DFT results

Q: What does r2SCAN+rVV10 give for half-Heusler SnIrTa?
A: The theoretical density is 13.85 g/cm^3, the decomposition energy ΔEd (compound minus competing phases) is -166 meV atom⁻¹ and the crystal binding energy relative to isolated atoms is 7.01 eV atom⁻¹.

Task: estimate the r2SCAN result for LaNaSe₂ [R3̄m, rhombohedral].
Answer: theoretical density 4.64 g/cm^3, decomposition energy ΔEd (compound minus competing phases) -61 meV atom⁻¹ and crystal binding energy relative to isolated atoms 4.54 eV atom⁻¹

Task: estimate the r2SCAN+rVV10 result for RbGe₂Cl₅ [Ama2, orthorhombic].
Answer: theoretical density 2.94 g/cm^3, decomposition energy ΔEd (compound minus competing phases) 51 meV atom⁻¹ and crystal binding energy relative to isolated atoms 3.23 eV atom⁻¹

Task: estimate the r2SCAN result for KAu3Sn2 [Cmcm].
Answer: theoretical density 8.42 g/cm^3, decomposition energy ΔEd (compound minus competing phases) 75 meV atom⁻¹, crystal binding energy relative to isolated atoms 3.14 eV atom⁻¹ and DOS at EF 0.40 per eV per atom